Simulation summary

Calculations on an N atom (in a molecule with no bond to the surface; bonded to H and 2 Si; accepting an H bond from O, donating an H bond to O) of intact adsorbed SiMe3(NHSiMe3) on amorphous SiO2 with 4.1 OH per nm² (coverage 0.69 per nm²) with r2SCAN ΔSCF on r2SCAN+rVV10 geometries (remark: not checked against measurements; one small patch, and a learned potential made the glass; the surface is metastable, as it has a lower form) yield a core-level N 1s binding-energy shift (relative to N bonded to H and 2 Si in gaseous SiMe3(NHSiMe3)) of 0.13 eV, an initial-state part of the N 1s shift (relative to N bonded to H and 2 Si in gaseous SiMe3(NHSiMe3)) of 0.89 eV and a final-state (screening) part of the N 1s shift (relative to N bonded to H and 2 Si in gaseous SiMe3(NHSiMe3)) of -0.76 eV.